Simulation summary

[r2SCAN and r2SCAN+rVV10] Sr2MgBi2 in Cmc21: maximum Pockels coefficient r_max = 2.03 pm/V, max. electro-optic FOM (n³r) = 62.4 pm/V, maximum n³r/ε with ε along the applied field = 3.85 pm/V
[DFT-r2SCAN] alpha-PbO2-type GeO2 in Pbcn: Ge a-axis RMS displacement at 298 K = 0.051 Å, rms displacement u_rms of Ge along [010] at T = 298 K = 0.050 Å, rms displacement of Ge along c at 298 K = 0.047 Å, O a-axis RMS displacement at 298 K = 0.061 Å, rms displacement u_rms of O along [010] at T = 298 K = 0.059 Å, rms displacement of O along c at 298 K = 0.057 Å